Computed values

Task: estimate the HSE result for the point defect Co_Al in amorphous Zr2Al2O7 (remark: this method missed its lab check; a learned potential made the glass).
Answer: standard deviation over sites of the vertical level above valence band (charge +1 to 0) 0.29 eV, standard deviation over sites of the vertical level above valence band (charge 0 to -1) 0.66 eV, standard deviation over sites of the vertical level above valence band (charge -1 to 0) 0.24 eV and standard deviation over sites of the vertical level above valence band (charge -2 to -1) 0.29 eV

Task: estimate the HSE result for the point defect Ni_i in amorphous Ta2O5 (mean over sites) (remark: this method failed its lab check; a learned potential made the glass).
Answer: effective correlation energy U (charge +2) 2.41 eV and effective correlation energy U (charge +1) 1.27 eV

Q: What does r2SCAN+rVV10 give for amorphous Si42Al23Ba23Sr12 oxynitride with 44% N (remark: a learned potential made the glass)?
A: The harmonic heat capacity (100 K) is 0.199 J/(g K), the harmonic heat capacity (150 K) is 0.291 J/(g K), the harmonic heat capacity (200 K) is 0.367 J/(g K), the harmonic heat capacity (250 K) is 0.429 J/(g K), the harmonic heat capacity (300 K) is 0.479 J/(g K) and the harmonic heat capacity (400 K) is 0.551 J/(g K).

Q: What does r2SCAN with HSE06's shift give for amorphous In23.2W7.4Zn6.3O63.2 (remark: a learned potential made the glass)?
A: The theoretical Tauc gap is 3.158 eV and the refractive index at 633 nm is 2.114.

Task: estimate the r2SCAN+rVV10 result for amorphous GeSeS (atomic ratio Ge:Se:S = 42:23:35) (remark: a learned potential made the glass).
Answer: electronic dielectric constant 7.52 and static dielectric constant 13.2

Q: What does r2SCAN+rVV10 give for amorphous GeAsSe (atomic ratio Ge:As:Se = 34:33:33) (remark: a learned potential made the glass)?
A: The density is 4.732 g/cm³, the Young's modulus is 31.875 GPa, the mean coordination is 3.033, the mean bond length is 2.453 Å and the formation energy is -0.040 eV/atom.

Task: estimate the r²SCAN result for amorphous Zr65N35 (remark: a learned potential made the glass; some cells are partly ordered; this method failed its lab check).
Answer: total thermal conductivity (600 K) 6.39 W/(m K)

Q: What does r2SCAN with HSE06's shift give for amorphous SiAsTeS (atomic ratio Si:As:Te:S = 30:35:12:23) (remark: a learned potential made the glass; this method failed a lab check: Tauc gap, between like materials)?
A: The theoretical Tauc gap is 1.280 eV.

Q: What does HSE give for the point defect Sr_Hf in amorphous HfSiO4 (remark: this method failed its lab check; a learned potential made the glass)?
A: The standard deviation over sites of the transition level above valence band (0/-1) is 0.36 eV, the standard deviation over sites of the transition level above valence band (-1/-2) is 0.32 eV and the standard deviation over sites of the transition level above valence band (0/-2) is 0.27 eV.

Task: estimate the r2SCAN+rVV10 result for amorphous Ta25.6Zr3.5O70.9 (remark: a learned potential made the glass).
Answer: Cahill-Pohl minimum thermal conductivity at 300 K 0.77 W/(m K), Cahill-Pohl minimum thermal conductivity at high temperature 0.83 W/(m K), longitudinal speed of sound 4.07 km/s and transverse speed of sound 2.25 km/s

Task: estimate the r2SCAN+rVV10 result for amorphous GeTeSe (atomic ratio Ge:Te:Se = 35:27:38) (remark: a learned potential made the glass; its conductivities tend to be high).
Answer: Cahill-Pohl minimum thermal conductivity at 300 K 0.26 W/(m K), Cahill-Pohl minimum thermal conductivity at high temperature 0.27 W/(m K), longitudinal speed of sound 2.28 km/s and transverse speed of sound 1.26 km/s

Task: estimate the r2SCAN+rVV10 result for amorphous Zn27.7Sn14.9O57.4 (remark: a learned potential made the glass).
Answer: electronic dielectric constant 4.32 and static dielectric constant 16.1

Task: estimate the r2SCAN+rVV10 result for amorphous Si oxynitride with 15% N (remark: a learned potential made the glass).
Answer: Cahill-Pohl minimum thermal conductivity at 300 K 1.2 W/(m K), Cahill-Pohl minimum thermal conductivity at high temperature 1.4 W/(m K), longitudinal speed of sound 6.79 km/s and transverse speed of sound 4.04 km/s

Task: estimate the HSE result for the point defect H_O in amorphous La2Hf2O7 (mean over sites) (remark: this method failed its lab check; a learned potential made the glass; the carrier often lies away from the defect).
Answer: transition level above valence band (+1/0) 4.48 eV, transition level below conduction band (+1/0) 0.85 eV, transition level above valence band (0/-1) 4.38 eV, transition level below conduction band (0/-1) 0.95 eV, transition level above valence band (+1/-1) 4.43 eV and transition level below conduction band (+1/-1) 0.90 eV

Q: What does r2SCAN+rVV10 give for amorphous Si–Al–O–N (36.2 at.% Si, 5.4 at.% Al, 14 at.% O and 44.4 at.% N) (remark: a learned potential made the glass)?
A: The Cahill-Pohl minimum thermal conductivity at 300 K is 1.5 W/(m K), the Cahill-Pohl minimum thermal conductivity at high temperature is 2.2 W/(m K), the longitudinal speed of sound is 9.39 km/s and the transverse speed of sound is 5.36 km/s.

Q: What does r²SCAN give for amorphous Fe62Co26Zr12 (remark: a learned potential made the glass; some cells are partly ordered)?
A: The harmonic heat capacity (500 K) is 0.399 J/(g K) and the harmonic heat capacity (600 K) is 0.402 J/(g K).

Task: estimate the r2SCAN+rVV10 result for amorphous C83Si17 at 2.499 g/cm³ (remark: a learned potential made the glass; this method failed its lab check; its conductivities tend to be low).
Answer: Allen-Feldman thermal conductivity at 300 K 1.33 W/(m K) and thermal diffusivity at 300 K 0.703 mm²/s

Q: What does r²SCAN give for amorphous GeTeSe (atomic ratio Ge:Te:Se = 44:21:35) (remark: a learned potential made the glass)?
A: The static dielectric constant is 21.252.

Q: What does r2SCAN+rVV10 give for amorphous Si26.4La8.3O65.3 (remark: a learned potential made the glass)?
A: The electronic dielectric constant is 2.65 and the static dielectric constant is 7.62.

Q: What does r²SCAN give for the point defect F_i in amorphous SrTiO3 (mean over sites, Fermi level at the valence band's top, against F2 molecules) (remark: the same calculation in HSE06 failed its lab check; a learned potential made the glass)?
A: The formation energy (charge 0) is -2.09 eV and the formation energy (charge -1) is -1.70 eV.

Task: estimate the r2SCAN+rVV10 result for amorphous Hf18.7Si11.5Al3.7O66 (remark: a learned potential made the glass; this method failed its lab check; its conductivities tend to be low).
Answer: Allen-Feldman thermal conductivity (600 K) 0.785 W/(m K)

Q: What does r2SCAN+rVV10 give for amorphous GeTe (remark: a learned potential made the glass; this method failed its lab check; its conductivities tend to be low)?
A: The Allen-Feldman thermal conductivity (100 K) is 0.161 W/(m K), the Allen-Feldman thermal conductivity (150 K) is 0.169 W/(m K), the Allen-Feldman thermal conductivity (200 K) is 0.172 W/(m K), the Allen-Feldman thermal conductivity (250 K) is 0.173 W/(m K), the Allen-Feldman thermal conductivity (400 K) is 0.175 W/(m K) and the Allen-Feldman thermal conductivity (500 K) is 0.176 W/(m K).

Task: estimate the r2SCAN+rVV10 result for amorphous B45Si32N23 at 2.459 g/cm³ (remark: a learned potential made the glass; the alloy has partly unmixed).
Answer: harmonic heat capacity (500 K) 1.14 J/(g K) and harmonic heat capacity (600 K) 1.22 J/(g K)

Q: What does r2SCAN+rVV10 give for amorphous Si25.7Sr6.9La3.6O63.8 (remark: a learned potential made the glass; this method failed its lab check; its conductivities tend to be low)?
A: The Allen-Feldman thermal conductivity (100 K) is 0.356 W/(m K), the Allen-Feldman thermal conductivity (150 K) is 0.470 W/(m K), the Allen-Feldman thermal conductivity (200 K) is 0.549 W/(m K), the Allen-Feldman thermal conductivity (250 K) is 0.608 W/(m K), the Allen-Feldman thermal conductivity (400 K) is 0.715 W/(m K) and the Allen-Feldman thermal conductivity (500 K) is 0.755 W/(m K).